Computed values

| Formula | Space group | System | Method | Result |
|---|---|---|---|---|
| cesium lithium zirconium selenide (Cs₂Li₂ZrSe₄) | C222, #21 | - | PET-OMAD-S (machine-learned potential) | Hill shear modulus 10.35 GPa; Young's modulus (Voigt–Reuss–Hill average) 25.62 GPa; Poisson's ratio from the Hill-averaged bulk and shear moduli 0.237; polycrystalline longitudinal sound velocity 2.703 km/s; shear sound speed (polycrystalline) 1.587 km/s; θ_D from elastic constants 167.0 K |
| Ir-Pt-Al compound IrPt₂Al₂ | P3̄m1, #164 | at 5 GPa | WC | density of states N(E) averaged over approximately E_F ± 0.2 eV 0.235 states/eV per atom |